monoclinic SnMgAt4 in No. 12, sheet, 2-layer slab by rVV10 => cleavage energy 0.3 J m⁻²
monoclinic ordered HfS0.2Se1.6Te0.2 in No. 8, sheet, 2-layer slab by PET-MAD-S 1.6+D3(BJ) (machine-learned potential) => cleavage energy 0.3 J m⁻²
trigonal NiFeTe in No. 164, sheet, 1 layer thick by LDA => cleavage energy 0.3 J m⁻²